Computed values

| crystal | functional | remark | log10 of an upper bound on the high-pressure rate constant in s⁻¹ (200 °C) | log10 of an upper bound on the high-pressure rate constant in s⁻¹ (300 °C) | log10 of an upper bound on the high-pressure rate constant in s⁻¹ (400 °C) |
|---|---|---|---|---|---|
| gas-phase reaction InPhCl2 → InCl2 + Ph | a collision-limit estimate on ωB97M(2)//PBE0-D3(BJ) | not checked against measurements | -14.8 | -8.8 | -4.6 |